Computed values

When RuI2F4 [C2/m] is calculated with r²SCAN+rVV10, the formation energy is -1.4 eV per atom. We ran DFT-HSE06 on BaSrS4 [C2/m] and found that its calculated least direct gap is 2.99 eV. When K1 Nb1 O6 W1 [Ima2, No. 46] is calculated with DFT-r2SCAN, the density is 4.81 g/cm³, the energy above competing phases is -6 meV/atom and the cohesive energy is 6.19 eV/atom. We ran r²SCAN+U on Co1 F4 Pd1 [P21/c, No. 14] and found that its magnetic moment is 0.0 μB per atom. When strontium tantalum oxynitride [Ima2, No. 46] is calculated with DFT-HSE06, the calculated band gap is 1.9 eV. When SrTaO2N (I4/mcm) is measured, the band gap is 2.1 eV. When Fe2 Mn2 Se5 [P-4, No. 81] is calculated with DFT-r2SCAN, the formation energy is -0.6 eV per atom. When Bi2MnO6 [P42/mnm] is calculated with r²SCAN+U, the volume is 13 Å³ per atom. When Na4Mn2O5 [Fddd] is calculated with a test of r²SCAN's magnetic order (no splitting calculated), the mean altermagnetic splitting in HSE06 is 0.000 eV.